Simulation summary

crystal & space group & functional & result \\
\hline
HfZr$_2$Pt intermetallic & Imm2, orthorhombic & r2SCAN & nearest neighbours (Hf–Pt) 2.87 Å; nearest neighbours (Zr–Pt) 2.92 Å \\
Sr$_3$Cu$_4$Sn$_4$ intermetallic & Immm, orthorhombic & r2SCAN & nearest neighbours (Cu–Sn) 2.56 Å; nearest neighbours (Sr–Cu) 3.38 Å \\
LaRhSi (lanthanum rhodium silicide) & Pnma, orthorhombic & r2SCAN & nearest neighbours (Rh–Si) 2.42 Å; nearest neighbours (La–Rh) 3.01 Å \\
V$_3$NiPt$_4$ intermetallic & Pmmm, orthorhombic & r2SCAN & nearest neighbours (V–Pt) 2.68 Å; nearest neighbours (Ni–Pt) 2.70 Å \\
La$_6$CoAu$_2$N (lanthanum cobalt gold nitride) & P2$_1$/c, monoclinic & r2SCAN & nearest neighbours (La–N) 2.62 Å; nearest neighbours (La–Co) 2.74 Å; nearest neighbours (La–Au) 3.11 Å \\
Ba$_5$AgAu intermetallic & P2$_1$/m, monoclinic & r2SCAN & nearest neighbours (Ba–Au) 3.26 Å; nearest neighbours (Ba–Ag) 3.44 Å \\
CsKCeF$_6$ (cesium potassium cerium fluoride) & P$\bar{3}$1c, trigonal & r2SCAN & nearest neighbours (Ce–F) 2.17 Å; nearest neighbours (K–F) 2.66 Å; nearest neighbours (Cs–F) 3.03 Å \\
Mg$_6$PdAu$_2$ intermetallic & P$\bar{3}$m1, trigonal & r2SCAN & nearest neighbours (Mg–Pd) 2.60 Å; nearest neighbours (Mg–Au) 2.74 Å \\
LaCo$_2$Si$_4$ (lanthanum cobalt silicide) & Pnma, orthorhombic & r2SCAN & nearest neighbours (Co–Si) 2.19 Å; nearest neighbours (La–Si) 3.03 Å \\
K$_3$NaCe$_2$S$_6$ (potassium sodium cerium sulfide) & C2/m, monoclinic & r2SCAN+rVV10 & nearest neighbours (Ce–S) 2.74 Å; nearest neighbours (Na–S) 2.92 Å; nearest neighbours (K–S) 3.08 Å \\
PaSe$_2$S & P2$_1$/m, monoclinic & r2SCAN+rVV10 & nearest neighbours (Se–Se) 2.66 Å; nearest neighbours (Pa–S) 2.76 Å \\
K3U3VSe8 & R-3m & r2SCAN+rVV10 & nearest neighbours (V–Se) 2.73 Å; nearest neighbours (U–Se) 2.86 Å; nearest neighbours (K–Se) 3.25 Å \\
CaMgAl & Amm2 & r2SCAN & nearest neighbours (Al–Al) 2.84 Å; nearest neighbours (Mg–Al) 2.89 Å; nearest neighbours (Ca–Al) 3.35 Å; nearest neighbours (Ca–Ca) 3.37 Å \\
IrTeSe & P3m1, trigonal & r2SCAN+rVV10 & nearest neighbours (Ir–Se) 2.53 Å; nearest neighbours (Ir–Te) 2.62 Å \\
Cr$_2$CoIr$_8$ intermetallic & C2/m, monoclinic & r2SCAN & nearest neighbours (Cr–Ir) 2.63 Å; nearest neighbours (Ir–Ir) 2.66 Å; nearest neighbours (Co–Ir) 2.68 Å \\
Ba$_5$O$_4$(OH)$_2$ & P$\bar{3}$m1, trigonal & r2SCAN+rVV10 & nearest neighbours (O–H) 0.96 Å; nearest neighbours (Ba–O) 2.65 Å \\
Na6PtAs2 & R-3m & r2SCAN & nearest neighbours (Pt–As) 2.48 Å; nearest neighbours (Na–As) 2.90 Å; nearest neighbours (Na–Na) 3.02 Å \\
Y$_2$Co$_3$Ga$_5$ intermetallic & Ibam, orthorhombic & r2SCAN & nearest neighbours (Co–Ga) 2.38 Å; nearest neighbours (Y–Ga) 2.96 Å \\
CsICl6 & C2/c & r2SCAN+rVV10 & nearest neighbours (I–Cl) 2.49 Å; nearest neighbours (Cs–Cl) 3.59 Å \\
ErCd3 & Cmcm & r2SCAN & nearest neighbours (Cd–Cd) 2.97 Å; nearest neighbours (Er–Cd) 3.15 Å \\
V8Cr2Mn & C2/m & r2SCAN & nearest neighbours (V–Cr) 2.46 Å; nearest neighbours (V–Mn) 2.47 Å \\
Sc$_6$AgZn$_3$ intermetallic & P2$_1$/m, monoclinic & r2SCAN & nearest neighbours (Sc–Ag) 2.72 Å; nearest neighbours (Sc–Zn) 2.73 Å; nearest neighbours (Sc–Sc) 2.94 Å \\
Ti2MnIr2ZnAl2 & P-4m2 & r2SCAN & nearest neighbours (Ti–Ir) 2.58 Å; nearest neighbours (Ti–Mn) 2.58 Å; nearest neighbours (Ir–Al) 2.59 Å; nearest neighbours (Mn–Al) 2.59 Å; nearest neighbours (Zn–Al) 2.65 Å \\
Hf$_2$SnN MAX phase & P6$_3$/mmc, hexagonal & r2SCAN & nearest neighbours (Hf–N) 2.26 Å; nearest neighbours (Hf–Sn) 3.03 Å \\